Calculated properties

Compound; Symmetry; Case; Theory; Remark; Result
quartz (SiO2); P3221; Ga_Si–As_Si center, q = +1, S = 1/2, approximately C1 symmetry; r2SCAN on HSE06 geometries; HSE06, which gave the structure, may spread the hole too far; "spin population summed over all As atoms 0.00 electrons; spin population summed over all Ga atoms -0.01 electrons; spin population summed over all O atoms 1.03 electrons; spin population summed over all Si atoms -0.02 electrons"
zinc-blende GaAs; F-43m; Ga on As's site next to O on As's site, charge 0, spin 1/2, about C1 symmetry; DD-PBE0 on HSE06 geometries; -; "spin population summed over all As atoms 0.40 electrons; spin population summed over all Ga atoms 0.60 electrons; spin population summed over all O atoms 0.00 electrons"
4H-SiC; -; Mg_Si–As_Si center, 4H structure, complex on a Si k-site and a second Si k-site, net charge 0, spin state S = 1/2, approximate point group C1; r2SCAN on HSE06 geometries; -; "spin population summed over all As atoms 0.00 electrons; spin population summed over all C atoms 0.92 electrons; spin population summed over all Mg atoms 0.05 electrons; spin population summed over all Si atoms 0.03 electrons"